First-principles data

HSE06 predicts that Ag10Tc(PO4)4F (I-4) has a theoretical bandgap energy of 2.41 eV. r2SCAN+rVV10 gives CdSnAs2 (P-4m2) a bulk elastic modulus of 58 GPa. r2SCAN predicts that RbHgF₃ (Pnma) has an electronic dielectric permittivity ε_el (r2SCAN meta-GGA) of 2.78. r2SCAN+rVV10 gives Ga₃SbAs₂ (Imm2) an enthalpy of formation of -0.34 eV per atom. r2SCAN+rVV10 gives Rb₁₂Cu₄ZnNb₆Te₂₄ (C2) a rigidity modulus of 6 GPa and an E of 16 GPa. r2SCAN gives BiRhO₃ (R3c) a rigidity modulus of 58 GPa and an E of 155 GPa. r2SCAN predicts that Lu₇NbSn₁₆ (P-1) has a rigidity modulus of 41 GPa and an E of 103 GPa. r2SCAN predicts that the (0001) surface of Ba3BeO4 (R-3c) has a valence band maximum below the vacuum level of 3.30 eV. r2SCAN+rVV10 gives GaHfSe₃ (R3m) a volume per atom of 23.9 Å³/atom. r2SCANh predicts that Sr₁₂PbBi₅PtSc₅O₃₆ (P1) has a theoretical fundamental gap including spin–orbit effects of 1.72 eV, a D_calc of 6.70 g/cm^3 and a decomposition energy ΔE_d (compound minus competing phases) of 0 meV per atom. r2SCAN predicts that the Li₃LaAs₂(01-12) surface (P-3m1) has a surface formation energy of 0.71 J m⁻². RPBE gives the CuScTi₁₀O₂₂(001) surface (C2/m) a DFT-RPBE CO adsorption energy of -1.09 eV, a DFT-RPBE H₂O adsorption energy of -0.54 eV and an E_ads(CO) − E_ads(H₂O) (RPBE) of -0.55 eV. r2SCAN predicts that the Ti₃GaN(010) surface (Cmcm) has a surface formation energy of 2.42 J m⁻². r2SCAN predicts that WPt₁₀Au₄ (C2/m) has a magnetic moment per atom of 0.00 Bohr magnetons per atom. r2SCAN+rVV10 gives AgRh₂Se₄ (C2/m) a D_calc of 7.76 g/cm^3, a decomposition energy ΔE_d (compound minus competing phases) of 16 meV per atom and a cohesive energy (E_coh) of 4.09 eV per atom. r2SCAN gives TiTaMoC₃ (Cmcm) a volume per atom of 10.4 Å³/atom.